Simulation summary

Within r²SCAN+rVV10, Cs₃RhCl₆ (space group C2/m, no. 12) is found to have a CBM effective mass of 1.80 m_0.
Within r²SCAN+rVV10, Ag$_{2}$CdSiTe$_{4}$ (space group I$\bar{4}$2m, no. 121) is found to have a CBM effective mass of 0.11 m_0.
Within DFT (r2SCAN), Na2Li(NH2)3 (space group P42/m) is found to have a CBM effective mass of 0.48 m_0.
Within DFT (r2SCAN), ZnNbF6 (space group P312) is found to have a CBM effective mass of 49.00 m_0.
Na$_{3}$Tl(TeO$_{3}$)$_{2}$ (space group P$\bar{3}$, no. 147) was studied in DFT (r2SCAN), where its CBM effective mass equals 1.10 m_0.
Pu$_{2}$Br$_{2}$Cl$_{3}$ (space group C2/m, no. 12) was studied in r²SCAN+rVV10, where its CBM effective mass equals 22.00 m_0.
Within DFT (r2SCAN), CuTaS$_{3}$ (space group Pnma, no. 62) is found to have a CBM effective mass of 1.40 m_0.
C$_{6}$H$_{18}$N$_{2}$O$_{6}$P$_{2}$ (space group P2$_{1}$/c, no. 14) was studied in r²SCAN+rVV10, where its CBM effective mass equals 1.10 m_0.